DFT results

[r2SCAN] 4H-SiC (P63mc), N on C's site next to S on C's site, 4H polytype, charge +1, on the C site with 4 Si at 1.88 to 1.90 Å and the C site with 4 Si at 1.89 Å: Q_Si (Bader, single atom at r = 1.6 Å from the defect centre) = 1.87 e, average partial charge from Bader analysis of 2 silicon atoms 2.4 Å away from the defect center = 2.79 e, average partial charge from Bader analysis of 2 silicon atoms 2.6 Å away from the defect center = 2.73 e, average partial charge from Bader analysis of 2 carbon atoms 2.6 Å away from the defect center = -2.75 e, Q_C (Bader, single atom at r = 2.8 Å from the defect centre) = -2.75 e, Q_Si (Bader, single atom at r = 3.2 Å from the defect centre) = 2.53 e